{"formula": "WCoP", "sg": "No. 62", "case": "(001)-oriented surface, W termination above P", "xc": "r2SCAN", "surface energy [J/m2]": 2.6}
{"formula": "CaAs2O6", "sg": "P-31m", "case": "Mo on As's site, in the growth that favours it most", "xc": "r2SCAN with HSE06 band edges", "formation energy with Fermi level at valence band top (charge +1) [eV]": -1.60, "formation energy with Fermi level at valence band top (charge 0) [eV]": 1.47, "formation energy with Fermi level at valence band top (charge -1) [eV]": 6.14, "formation energy with Fermi level at valence band top (charge -2) [eV]": 12.29}
{"formula": "Y₃Au₃Bi₄", "sg": "No. 220", "case": "V_Au center, Δμ at the growth limit of lowest defect ΔH_f", "xc": "r2SCAN+rVV10 with HSE06 band edges", "formation energy with Fermi level at valence band top (charge 0) [eV]": 0.93, "formation energy with Fermi level at valence band top (charge -1) [eV]": 0.94}
{"formula": "zinc oxide", "case": "(Na_Zn + Mg_Zn) complex", "xc": "HSE06", "remark": "a level of Na_Zn may be missing", "binding energy (positive if they attract) (Fermi level at mid-gap) [eV]": -0.01, "binding energy (positive if they attract) (Fermi level at the conduction band's bottom) [eV]": -0.01}
{"formula": "cadmium telluride", "case": "(V_Cd + As_Te) complex", "xc": "r2SCAN", "remark": "the host may rearrange around As_Te–v_Cd(-1); As_Te–v_Cd can rearrange into a lower defect", "binding energy (positive if they attract) (As_Te(-1) + v_Cd(0) → As_Te–v_Cd(-1)) [eV]": 0.37}
{"formula": "CuMnFeS₄", "sg": "No. 91", "case": "(001)-oriented surface, S termination above MnFeS₂", "xc": "r2SCAN", "work function [eV]": 5.7}
{"formula": "Tb₂SiCl₂", "sg": "No. 164", "case": "Hᵢ center, Δμ at the growth limit of lowest defect ΔH_f", "xc": "r2SCAN+rVV10 with HSE06 band edges", "formation energy with Fermi level in mid gap [eV]": 0.98}
{"formula": "cotunnite-type calcium hydride", "case": "(101)-oriented surface, CaH termination above H, from the bulk band edges", "xc": "HSE06", "electron affinity [eV]": 0.8}
{"formula": "InGeO₃", "sg": "No. 162", "case": "V_O center", "xc": "HSE06", "transition level above valence band (+2/+1) [eV]": 1.20, "transition level below conduction band (+2/+1) [eV]": 1.54, "transition level above valence band (+1/0) [eV]": 1.26, "transition level below conduction band (+1/0) [eV]": 1.47}
{"formula": "hexagonal La2O3", "sg": "P-3m1", "case": "Ge on La's site next to N on O's site", "xc": "HSE06", "remark": "some electrons of Ge_La–N_O(-4) may be the host's own", "binding energy (positive if they attract) (Fermi level at the conduction band's bottom) [eV]": 0.34}
{"formula": "La₃CuSiSe₇", "sg": "No. 173", "case": "V_Cu center", "xc": "DD-RSH-CAM", "remark": "further charges may be stable", "transition level above valence band (+1/0) [eV]": 0.26, "transition level below conduction band (+1/0) [eV]": 2.21, "transition level above valence band (0/-1) [eV]": 0.44, "transition level below conduction band (0/-1) [eV]": 2.04}
{"formula": "In2MoO4(TeO3)2", "sg": "P21/c", "case": "self-trapped hole", "xc": "r2SCAN+rVV10", "trapping energy [eV]": 0.56, "level above valence band [eV]": 1.44, "distortion energy [eV]": 0.88, "hopping barrier [eV]": 0.18}